## monoclinic Na6Sn2Zn(010) surface in C2/m, thickness t = 8.2 Å
DFT-PBE results
surface formation energy: 0.39 J/m^2

## cubic AgCs2F6Y(110) surface in Fm-3m, thickness t = 10.0 Å
DFT-r2SCAN results
surface formation energy: 0.32 J/m^2

## cuprite dicopper oxide(111) surface, thickness t = 7.5 Å
rigid-ion Morse (force field) results
surface formation energy: 0.73 J/m^2

## monoclinic CdHgMg2Te4(010) surface in Cm, thickness t = 7.0 Å
DFT-PBE results
surface formation energy: 0.25 J/m^2

## Fe3CoB2 in Fmm2, (110) surface, 5.3 Å film
DFT-r2SCAN results
remark: doubtful: it includes the strain energy of another functional's geometry
surface formation energy: 2.63 J/m^2

## monoclinic Cd3HgS2Se2(010) surface in Cm, thickness t = 6.5 Å
PBE+D3 results
remark: doubtful: it includes the strain energy of another functional's geometry
surface formation energy: 0.42 J/m^2

## TaC in F-43m, (110) surface, 10.2 Å film
PET-OMAD-S (machine-learned potential) results
surface formation energy: 2.50 J/m^2
experiment: TaC (phase not stated): mean surface energy = 1.29 J/m² (1373 K)

## hexagonal Co2Mg(10-10) surface in P6_3/mmc, thickness t = 12.3 Å
EAM (force field) results
surface formation energy: 1.08 J/m^2